Na2HgSiS3Se (Cm) was studied in r2SCAN (remark: without LO-TO splitting), where its highest optical phonon frequency at Γ equals 539 cm-1.

Within SevenNet-0 (machine-learned potential), AlCdAuS3 (No. 8) is found to have a G_Hill of 13.24 GPa, a Hill-averaged Young's modulus of 35.92 GPa, a Poisson's ratio (Hill) of 0.357, a longitudinal sound speed in the polycrystalline material of 3.413 km s⁻¹, a polycrystalline transverse sound velocity of 1.610 km s⁻¹ and an elastic Debye temperature θ_D of 188.5 K.

KLiMgTe2 (P3m1) was studied in LAK, where its calculated minimum vertical band gap equals 2.547 eV.

GaSn2La3 (No. 164) was studied in LDA, where its electronic density of states near the Fermi level (within about 0.2 eV) equals 0.786 states/eV per atom.

Within r2SCAN, Ga3NP2 (P63mc) (remark: without LO-TO splitting) is found to have a highest optical phonon frequency at Γ of 609 cm-1.

Within SevenNet-l3i5+D3(BJ) (machine-learned potential), PdScAs (No. 216) is found to have a V/N of 19.1 Å³/atom.

Within HSE06, Ga4Sb3As (No. 156) is found to have an electronic density of states near the Fermi level (within about 0.2 eV) of 0.014 states/eV per atom.

Within r2SCAN+D3(BJ)-ATM, Ga2Mg3O6 (No. 160) is found to have an average high-frequency dielectric constant of 3.324, a static refractive index n(0) averaged over directions of 1.823 and a birefringence Δn (n_e − n_o) of -0.059.

Within r2SCAN, In4NAs2Sb (I-4) is found to have a V/N of 26.0 Å³/atom.

Within LDA, ZnCuIr2 (No. 99) (uniaxial strain ε = +0.75% along [100]) is found to have an electronic density of states near the Fermi level (within about 0.2 eV) of 0.787 states/eV per atom, an average Fermi velocity of 3.523 10⁵ m/s, an E_strained − E_unstrained of 0.585 meV atom⁻¹ and a uniaxial stress σ (positive in tension) of 1.558 GPa.

CuYS2 (No. 10) was studied in r2SCAN, where its calculated E_gap equals 1.39 eV.

Within PET-MAD-S 1.6 (machine-learned potential), ZnCuYLa (No. 216) is found to have a lowest zone-centre optic mode frequency (negative when imaginary) of 73.79 cm-1.

AuCsS (No. 63) was studied in r2SCAN, where its formation energy from the elements equals -0.93 eV/atom.

VIrCo (P63/mmc) (+1.5% biaxial strain in the (0001) plane) was studied in MACE-MPA-0 (machine-learned potential), where its E_strained − E_unstrained equals 9.028 meV atom⁻¹ and its mean in-plane stress σ_∥ (positive = tensile) equals 7.443 GPa.

Within r2SCAN, CuMoHf2 (No. 123) is found to have a bulk resistivity at room temperature of 26.2 μΩ·cm.

Within PBEsol, GaInPSb (No. 160) (uniaxial strain ε = +2.4% along [0001]) is found to have a V/N of 27.4 Å³/atom.